First-principles data

RaTl3 (space group P6_3/mmc) by DFT (r2SCAN) => hyperbolic window width 0.00 eV, avg. Im ε_inter for λ from 800 to 2500 nm 33
Mg5PdPt6 (space group Immm) by DFT (r2SCAN) => hyperbolic window width 0.00 eV, avg. Im ε_inter for λ from 800 to 2500 nm 36
NiPd4AlAs (space group P4/mmm) by DFT (r2SCAN) => hyperbolic window width 0.00 eV, avg. Im ε_inter for λ from 800 to 2500 nm 54
NdAuPb (space group P63/mmc) by DFT (r2SCAN) => hyperbolic window width 0.00 eV, avg. Im ε_inter for λ from 800 to 2500 nm 41
Ta4W3Mo4 (space group C2/m) by DFT (r2SCAN) => hyperbolic window width 0.00 eV, avg. Im ε_inter for λ from 800 to 2500 nm 47
Ba2PtCu (space group P2_1/m) by DFT (r2SCAN) => hyperbolic window width 0.00 eV, avg. Im ε_inter for λ from 800 to 2500 nm 14
Ba2AgZn4Al3 (space group P-4m2) by DFT (r2SCAN) => hyperbolic window width 0.00 eV, avg. Im ε_inter for λ from 800 to 2500 nm 35
YMg4Cu2 (space group Cmmm) by DFT (r2SCAN) => hyperbolic window width 0.00 eV, avg. Im ε_inter for λ from 800 to 2500 nm 30
TiVGe (space group I4/mmm) by DFT (r2SCAN) => hyperbolic window width 0.00 eV, avg. Im ε_inter for λ from 800 to 2500 nm 37
La6P3OS2 (space group C2/m) by r2SCAN+rVV10 => hyperbolic window width 0.00 eV, avg. Im ε_inter for λ from 800 to 2500 nm 4.4
HfTa5C6 (space group C2/m) by DFT (r2SCAN) => hyperbolic window width 0.00 eV, avg. Im ε_inter for λ from 800 to 2500 nm 16
Y2Rh3ZnGa4 (space group P-4m2) by DFT (r2SCAN) => hyperbolic window width 0.00 eV, avg. Im ε_inter for λ from 800 to 2500 nm 41
YPt3Ga2 (space group P63/mmc) by DFT (r2SCAN) => hyperbolic window width 0.00 eV, avg. Im ε_inter for λ from 800 to 2500 nm 37
La2Cu3Ge5 (space group Ibam) by DFT (r2SCAN) => hyperbolic window width 0.00 eV, avg. Im ε_inter for λ from 800 to 2500 nm 40
CaAu2ZnGa (space group I-4m2) by DFT (r2SCAN) => hyperbolic window width 0.00 eV, avg. Im ε_inter for λ from 800 to 2500 nm 34
Sr3Au3Zn8 (space group C2/m) by DFT (r2SCAN) => hyperbolic window width 0.00 eV, avg. Im ε_inter for λ from 800 to 2500 nm 49
Ta4Nb3Pd (space group P4/mmm) by DFT (r2SCAN) => hyperbolic window width 0.00 eV, avg. Im ε_inter for λ from 800 to 2500 nm 56
ZnIn5Ga (space group C2/c) by DFT (r2SCAN) => hyperbolic window width 0.00 eV, avg. Im ε_inter for λ from 800 to 2500 nm 95
La3Mg3PdIn2 (space group P-62m) by DFT (r2SCAN) => hyperbolic window width 0.00 eV, avg. Im ε_inter for λ from 800 to 2500 nm 34
CrNiSb2 (space group P-3m1) by DFT (r2SCAN) => hyperbolic window width 0.00 eV, avg. Im ε_inter for λ from 800 to 2500 nm 38
La5Au (space group P4/mmm) by DFT (r2SCAN) => hyperbolic window width 0.00 eV, avg. Im ε_inter for λ from 800 to 2500 nm 45
La6As3P2Te (space group C2/m) by r2SCAN+rVV10 => hyperbolic window width 0.00 eV, avg. Im ε_inter for λ from 800 to 2500 nm 1.0
InGaBi (space group P21/m) by r2SCAN+rVV10 => hyperbolic window width 0.00 eV, avg. Im ε_inter for λ from 800 to 2500 nm 66
Ir3PdGa4 (space group P4/mmm) by DFT (r2SCAN) => hyperbolic window width 0.00 eV, avg. Im ε_inter for λ from 800 to 2500 nm 32
Rh5Sn (space group C2/m) by DFT (r2SCAN) => hyperbolic window width 0.00 eV, avg. Im ε_inter for λ from 800 to 2500 nm 82
BaIn3Sn (space group Cmcm) by DFT (r2SCAN) => hyperbolic window width 0.08 eV, avg. Im ε_inter for λ from 800 to 2500 nm 28
CaCu6As4 (space group I4/mmm) by DFT (r2SCAN) => hyperbolic window width 0.00 eV, avg. Im ε_inter for λ from 800 to 2500 nm 20
ScCo2Al10 (space group Cmcm) by DFT (r2SCAN) => hyperbolic window width 0.00 eV, avg. Im ε_inter for λ from 800 to 2500 nm 51
Sc2AgSn4 (space group I4/mmm) by DFT (r2SCAN) => hyperbolic window width 0.00 eV, avg. Im ε_inter for λ from 800 to 2500 nm 29
Ca2LaPd4Ga2 (space group C2/m) by DFT (r2SCAN) => hyperbolic window width 0.00 eV, avg. Im ε_inter for λ from 800 to 2500 nm 39
Ni7Ge2Si (space group I4/mmm) by DFT (r2SCAN) => hyperbolic window width 0.00 eV, avg. Im ε_inter for λ from 800 to 2500 nm 46
Zr6Co2Rh (space group Immm) by DFT (r2SCAN) => hyperbolic window width 0.00 eV, avg. Im ε_inter for λ from 800 to 2500 nm 47